DFT results

| Formula | Case | Method | Remark | Result |
|---|---|---|---|---|
| elementary step N2H4* ⟶ NH2NH* + H* on a Ru(10-15) surface precovered with 4-isopropyltoluene at 0.6 nm⁻² | 1.69 nm² cell, cymene: p-cymene | RPBE//rev-vdW-DF2 | the search may have missed a lower arrangement of the layer | activation barrier from the adsorbed reactant 0.73 eV; reverse activation barrier from the separately adsorbed products 0.93 eV |
| reaction Rh(EtCp)(cod)* → Rh(cod)* + (EtCp)* on Rh(111) precovered with 1.3 (EtCp) per nm² | 1.57 nm² cell, cod: 1,5-cyclooctadiene | rev-vdW-DF2 | this method missed its lab check on clean surfaces' barriers; the path may rise further; only an estimate, as no saddle converged | activation barrier from the adsorbed reactant 0.92 eV |